DFT results

HISS gives BiSb3S4Te2 (Cm) (+2% uniaxial strain along [010], other dimensions held) a computed lowest direct bandgap of 1.069 eV. PET-OMAD-S+D3(BJ) (machine-learned potential) predicts that orthorhombic SnH3Cl (Cmc21, orthorhombic) (external pressure of 4 GPa) (remark: without LO-TO splitting) has a highest Γ-point phonon frequency of 1963 cm-1. r2SCAN meta-GGA predicts that tetragonal TaAu3 (P4/mmm, tetragonal) has a unit-cell parameter a of 2.934 Å, a unit-cell parameter c of 8.119 Å, a theoretical density of 18.33 g/cm^3 and an average nearest-neighbor distance of 2.879 Å. MS-PBEl predicts that rhombohedral RbCrS2 (R3m, rhombohedral) (+2% (10-10) biaxial strain) has a mean atomic volume of 22.9 Å3/atom. HSE06 hybrid DFT gives tetragonal Na2ZnSnS4 (I-42m, tetragonal) a mean atomic volume of 25.0 Å3/atom. rSCAN predicts that cubic ScPdCoIn (F-43m, cubic) has a density of states within about 0.2 eV of the Fermi energy of 0.346 states/eV per atom, an avg. Fermi velocity v_F of 5.713 10⁵ m/s, a spin polarisation in the vicinity of the Fermi level of 31.20 % and a maximum local spin moment of 1.481 μB. HSE06 hybrid DFT predicts that monoclinic ordered Cd0.25Zn0.75Te0.25Se0.75 (Pm, monoclinic) has a computed band gap of 1.71 eV. r2SCAN meta-GGA predicts that Nb3CrRu4 (Im-3m) (remark: without LO-TO splitting) has a highest Γ-point phonon frequency of 249 cm-1.